surface reaction between Al(CH3)3F* and RuOF3* giving Al(CH3)2F* and RuO(CH3)F3* on ruthenium (0001) by harmonic transition-state theory on optB88-vdW//rev-vdW-DF2 (remark: the same calculation in rev-vdW-DF2 missed its lab check on barriers; a bond is so stretched that an adsorbate may be little more than its pieces; a pose with a barely broken bond is lower; the barrier may be far too high, as the path may not begin at the reactant's lowest pose; the path may not begin at the reactant's pose; only an estimate, as no saddle converged; a reactant or product has no intact minimum) -> 200 °C forward rate constant per site at unit coverages, log10(k/s⁻¹) -6.5, 300 °C forward rate constant per site at unit coverages, log10(k/s⁻¹) -2.8, 400 °C forward rate constant per site at unit coverages, log10(k/s⁻¹) -0.3
bond scission of adsorbed H2O that gives OH* and H* on molybdenum (111) by harmonic transition-state theory on optB88-vdW//rev-vdW-DF2 (remark: the same calculation in rev-vdW-DF2 missed its lab check on barriers) -> log₁₀ of the forward rate constant kf (s⁻¹) at 200 °C 9.2, log₁₀ of the forward rate constant kf (s⁻¹) at 300 °C 9.8, log₁₀ of the forward rate constant kf (s⁻¹) at 400 °C 10.2, log10(k_rev/s⁻¹) at 300 °C, per site at unit coverages -0.2, log10 of the reactive sticking coefficient at 300 °C 0.0